Ba4BiPO (space group I4mm)
functional: r²SCAN+rVV10
n-type DOS effective mass: 0.33 m0
effective density of states in the conduction band at room temperature: 4.8e+18 cm⁻³
CB1–CB2 separation: 0.38 eV
hole effective mass: 0.37 m0
valence band DOS mass: 0.87 m0
effective density of states in the valence band at room temperature: 2e+19 cm⁻³